Computed values

1. amorphous InGaZnO4 of low density (5.24 g/cm³), In atom (neighbours O at 2.06, 2.10, 2.18, 2.50 and 2.52 Å; H at 1.79 Å; nearest metal Zn at 3.16 Å; 1.79 Å from the defect) at interstitial H (charge -1; as H on metal; nearest metals In at 1.8 Å, In at 1.9 Å, Zn at 2.6 Å, Ga at 2.8 Å and In at 3.4 Å): HSE06 ΔSCF on r2SCAN geometries (remark: not checked against measurements; a learned potential made the glass; usually not the lowest form at this charge; includes a lasting rearrangement of the glass; without the cell's charged background, about 0.2 eV higher per unit of positive charge) In 3d binding energy relative to the average for indium in the defect-free film 0.08 eV
2. In-Ga-Zn oxide (amorphous, 1:1:4 metal atomic ratio), In atom (with a share of the trapped electrons; neighbours O at 2.14, 2.17, 2.22 and 2.24 Å; nearest metal In at 2.90 Å; 4.18 Å from the defect) at interstitial H (charge -1; as a hydroxyl; nearest metals Zn at 2.2 Å, Zn at 2.7 Å, In at 2.7 Å, Zn at 2.7 Å and Zn at 2.8 Å): LAK ΔSCF on r2SCAN geometries (remark: not checked against measurements; a learned potential made the glass; it may ionize in a larger cell; metals trap two of the electrons, and in HSE06 such forms are almost never as stable as charge +1; without the cell's charged background, about 0.2 eV higher per unit of positive charge) In 3d binding energy relative to the average for indium in the defect-free film -0.70 eV
3. In-Ga-Zn oxide (amorphous, 4:1:1 metal atomic ratio), In atom (neighbours O at 2.06, 2.10, 2.12, 2.21 and 2.21 Å; nearest metal Ga at 3.12 Å; 2.29 Å from the defect) at an O vacancy (charge +2; the missing O was bonded to 2 In and 2 Ga; nearest metals Ga at 2.2 Å, In at 2.3 Å, In at 2.5 Å, Ga at 2.8 Å and Zn at 3.3 Å): HSE06 ΔSCF on r2SCAN geometries (remark: not checked against measurements; a learned potential made the glass; includes a lasting rearrangement of the glass; without the cell's charged background, about 0.2 eV higher per unit of positive charge) In 3d binding energy relative to the average for indium in the defect-free film 0.05 eV
4. a-HfO2-coated a-In3GaZn2O8, In atom (bonded to 5 O at 2.05 to 2.20 Å; 5.2 Å into the amorphous In3GaZn2O8 from the interface) in a stack: HSE06 ΔSCF (remark: atoms' shifts narrowly missed their lab check; one small model of the interface) indium 3d binding energy minus its average over the interior of the amorphous In3GaZn2O8 layer -0.11 eV